Computed values

W2ReMoS6Se2, 2D sheet
functional: PET-OMAD-S (machine-learned potential)
ΔE_mix vs. isostructural 2D WMoS3Se and 2D WReS3Se: -15.35 meV/atom